Q: What does r2SCAN ΔSCF on r2SCAN+rVV10 geometries give for an F atom (in F6Mo; bonded to Mo; accepting an H bond from O; one of 5 alike) of reacted MoF6 (split into F5Mo (on Ge) and F (on Si)) on dimer-reconstructed Si0.5Ge0.5(100) bearing OH on Si and H on Ge in all dimers, in an alternating left-right pattern along the row (adsorption density 0.82 nm⁻²) (remark: not checked against measurements; one random arrangement of the alloy; other products may be lower)?
A: The F 1s binding-energy shift excluding final-state relaxation, relative to F bound to Mo in gaseous MoF6 is -1.77 eV.